DFT results

Calculations on ThCr2Si2-type BaPd2As2 (lattice fixed to that of BaNi2As2) with r2SCAN yield a density of states at the Fermi level of 0.811 states/eV per atom.
With PET-OMat-S (machine-learned potential), we obtain for WSiC2 (P6_3mc) a volume of 11.7 Å³ per atom.